Fe3Sn on amorphous HfO2 was studied in r2SCAN (remark: a learned potential made the glass), where its work function of the parted electrode equals 4.46 eV and its unrelaxed work of separation equals 0.474 J/m².